OsW₇O₂₄ (osmium tungsten oxide) [P1, no. 1] by HSE -> density 7.03 g/cm³, energy above competing phases 26 meV/atom